DFT results

Formula  Case  Method  Remark  Result
SiGe (F-43m) with Sb on 3.7% of the Ge sites (8.7×10²⁰ cm⁻³)  ordered alloy, periodic array of neutral dopants, at the undoped r2SCAN lattice, no spin-orbit coupling  LAK on r2SCAN geometries  not checked against measurements  Fermi level relative to the conduction band minimum of the undoped host at the same electron concentration with a jellium background 0.252 eV
HfCl4 adsorption on Ge(100)-2×1 with a single Cl on each atom of every dimer  coverage 0.78 × 10¹⁴ cm⁻², molecular state  r2SCAN+rVV10  -  Bader charge on the adsorbate (net, positive for electron loss) -0.03 e; adsorbate-induced shift of the vacuum level 0.35 eV
polar o-phase of ZrO2 (Pca2_1) with Ge substituting 3.12% of the cations and 3.12% of the O sites left vacant without charge compensation  unstressed, one Zr31GeO62 special quasi-random structure, single-domain, long axis labelled 1, positive 3 along the polarization relative to the fluorite parent phase  LDA  not checked against measurements  elastic tensor component C11 369 GPa; elastic tensor component C22 353 GPa; elastic tensor component C33 335 GPa; elastic tensor component C23 119 GPa; elastic tensor component C13 119 GPa; elastic tensor component C12 153 GPa
protolytic cleavage of a ligand from NbCl5 by (CH3)3CNH2 yielding Nb((CH3)3CNH)Cl4 and HCl in the gas phase  -  ωB97M-V//ωB97X-D3(BJ)  this method missed its lab check on activation energies  enthalpy barrier at 298 K with respect to the free reactants on the singlet potential energy surface 28.3 kJ mol⁻¹